Formula & Symmetry & Method & Free path beyond which half of the heat is carried at 600 K by the Boltzmann equation in r2SCAN+U [nm] & Share of the heat-carrying phonons' scattering that is by four-phonon collisions at 600 K by the Boltzmann equation in r2SCAN+U [%] \\
\hline
perovskite yttrium chromite & - & r2SCAN+U & 26.7 & 10.7 \\
Ba1 Cr2 O14 P4 & P$\bar{1}$, #2 & r2SCAN+U & 7.4 & 13.9 \\
Ruddlesden-Popper Sr$_3$Fe$_2$O$_6$ & I4/mmm, #139 & r2SCAN+U & 8.4 & 16.0 \\